MgGeAs2 [I-42d], (116) surface
functional: PBEsol
surface energy γ: 0.7 J/m2

Ag₈NiSn₃Te₄S₈ (021) surface [Cm]
functional: r²SCAN+rVV10
surface energy γ: 0.4 J/m2

Gd15Cu16ScO48 [R3], (10-14) surface
functional: r²SCAN
surface energy γ: 1.2 J/m2

Zr₃As (110) surface [P4₂/n]
functional: r²SCAN+rVV10
surface energy γ: 1.9 J/m2

WN2 [P6422], (10-10) surface
functional: r²SCAN
remark: may be polar
surface energy γ: 1.9 J/m2

LaFe2Si2 [I4/mmm], (105) surface
functional: r²SCAN
surface energy γ: 1.4 J/m2

ZnSn(BO₃)₂ (10-14) surface [R-3]
functional: r²SCAN+rVV10
surface energy γ: 1.2 J/m2

ordered GeTe₀.₅Se₀.₅ (10-14) surface [R3m]
functional: r²SCAN+rVV10
surface energy γ: 0.3 J/m2